Computed values

Q: What does DFT (r2SCAN) give for Au6P3Te2Se (space group Cm)?
A: The density of states N(E) averaged over approximately EF ± 0.4 eV is 0.363 states/eV per atom.

Task: estimate the hybrid DFT (HSE06) result for GeAs2 (space group Pa-3).
Answer: density of states N(E) averaged over approximately EF ± 0.4 eV 0.277 states/eV per atom

Q: What does DFT (PBEsol) give for Nb3Ta2TiN6 (space group P3m1)?
A: The density of states N(E) averaged over approximately EF ± 0.4 eV is 0.301 states/eV per atom, the Voigt–Reuss–Hill shear modulus is 219.3 GPa, the Hill Young's modulus EH is 539.7 GPa, the elastic constant C11 is 605.3 GPa, the elastic constant C12 is 213.1 GPa and the elastic constant C13 is 139.9 GPa.

Q: What does HSE12s give for Zr4V4Sn3Ge (space group I4mm)?
A: The density of states N(E) averaged over approximately EF ± 0.4 eV is 0.357 states/eV per atom and the alloy formation enthalpy from the P4/nmm parent compounds ZrVSn and ZrVGe is 8.313 meV per atom.

Task: estimate the DFT (r2SCAN) result for Lu3ScB8 (space group P6/mmm).
Answer: density of states N(E) averaged over approximately EF ± 0.4 eV 0.262 states/eV per atom

Q: What does rMGGAC give for As2SSe2 (space group Immm)?
A: The density of states N(E) averaged over approximately EF ± 0.4 eV is 0.282 states/eV per atom.

Task: estimate the DFT (PBEsol) result for Ga2Ir6Y3Gd (space group R3m).
Answer: density of states N(E) averaged over approximately EF ± 0.4 eV 0.638 states/eV per atom, spin polarisation in the vicinity of the Fermi level -0.10 %, max. Γ phonon freq. (computed cell) 278.7 cm^-1, maximum site-projected spin moment 6.966 Bohr magnetons and alloy formation enthalpy from the R-3m parent compounds Y2Ir3Ga and Gd2Ir3Ga 0.570 meV per atom

Q: What does DFT (LDA) give for Sn3GaCo4 (space group Pmmm)?
A: The density of states N(E) averaged over approximately EF ± 0.4 eV is 0.659 states/eV per atom, the spin polarisation in the vicinity of the Fermi level is -36.53 % and the maximum site-projected spin moment is 0.771 Bohr magnetons.

Q: What does r²SCAN+SOC give for Zr2Ta3TiN6 (space group R32)?
A: The density of states N(E) averaged over approximately EF ± 0.4 eV is 0.384 states/eV per atom.

Task: estimate the AM05 result for InSb-IV (space group Cmcm) (-1.2% uniaxial strain parallel to [100]).
Answer: density of states N(E) averaged over approximately EF ± 0.4 eV 0.373 states/eV per atom

Task: estimate the DFT (PBEsol) result for Rh4Cd3MgGe2 (space group Cm).
Answer: density of states N(E) averaged over approximately EF ± 0.4 eV 0.424 states/eV per atom, Voigt–Reuss–Hill shear modulus 44.66 GPa, Hill Young's modulus EH 119.6 GPa, max. Γ phonon freq. (computed cell) 325.1 cm^-1, alloy formation enthalpy from the Immm parent compounds Mg2Rh2Ge and Cd2Rh2Ge -3.032 meV per atom and isotropic Poisson ratio (VRH) 0.339

Q: What does DFT (PBEsol) give for monoclinic wolframite-type WCuO4 (ε_biax = +1% in the (010) plane) (remark: not the ground state; doubtful: two programs disagree under PBEsol)?
A: The density of states N(E) averaged over approximately EF ± 0.4 eV is 0.306 states/eV per atom, the spin polarisation in the vicinity of the Fermi level is -36.86 % and the ⟨σ∥⟩ (tension positive) is 1.665 GPa.

Task: estimate the HISS result for CdZnFe2Ti8 (space group I4/mmm) (+1.5% uniaxial strain parallel to [001]).
Answer: density of states N(E) averaged over approximately EF ± 0.4 eV 0.471 states/eV per atom, strain-induced change in total energy 0.867 meV per atom and uniaxial stress (tension positive) 1.327 GPa

Q: What does SCAN give for Pt2GeSi (space group Pmn21) (on the lattice of Ni2GeSi)?
A: The density of states N(E) averaged over approximately EF ± 0.4 eV is 0.189 states/eV per atom.

Q: What does vdW-DF3-opt2 give for Cu3Se2 (space group R32)?
A: The density of states N(E) averaged over approximately EF ± 0.4 eV is 0.657 states/eV per atom.

Task: estimate the rVV10 result for Nb2TiPtS8 (space group P3m1) (ε_biax = +2.4% in the (0001) plane).
Answer: density of states N(E) averaged over approximately EF ± 0.4 eV 0.479 states/eV per atom, strain-induced change in total energy 11.97 meV per atom and ⟨σ∥⟩ (tension positive) 3.835 GPa

Q: What does r²SCAN+SOC give for PbSnNb10 (space group C2/m)?
A: The density of states N(E) averaged over approximately EF ± 0.4 eV is 0.779 states/eV per atom.

Q: What does DFT (r2SCAN) give for Ba8Sb3As (space group Amm2)?
A: The density of states N(E) averaged over approximately EF ± 0.4 eV is 0.552 states/eV per atom, the max. Γ phonon freq. (computed cell) is 114.6 cm^-1 and the alloy formation enthalpy from the I4/mmm parent compounds Ba2As and Ba2Sb is 7.316 meV per atom.

Q: What does WC give for Al4AuPt5Ca2 (space group Cmmm) (under uniaxial strain of +1.5% in the [001] direction, other dimensions fixed) (remark: doubtful)?
A: The density of states N(E) averaged over approximately EF ± 0.4 eV is 0.323 states/eV per atom and the strain-induced change in total energy is 3.450 meV per atom.

Q: What does r²SCAN+D3(BJ) give for AgMgS2O6 (space group C2/m)?
A: The density of states N(E) averaged over approximately EF ± 0.4 eV is 0.250 states/eV per atom.

Q: What does r²SCAN+D3(BJ) give for Sb2N4SeS3 (space group Cm)?
A: The density of states N(E) averaged over approximately EF ± 0.4 eV is 0.339 states/eV per atom, the max. Γ phonon freq. (computed cell) is 2409 cm^-1 and the alloy formation enthalpy from the C2/m parent compounds SbN2Se2 and SbN2S2 is 1.712 meV per atom.

Q: What does rVV10 give for TiSnPt3Se10 (space group P3m1) (at 1.5 GPa)?
A: The density of states N(E) averaged over approximately EF ± 0.4 eV is 0.309 states/eV per atom.

Q: What does HISS give for Au4Ta (space group I4/mmm)?
A: The density of states N(E) averaged over approximately EF ± 0.4 eV is 0.340 states/eV per atom.

Q: What does DFT (r2SCAN) give for In2CdAu9 (space group P-3m1)?
A: The density of states N(E) averaged over approximately EF ± 0.4 eV is 0.295 states/eV per atom.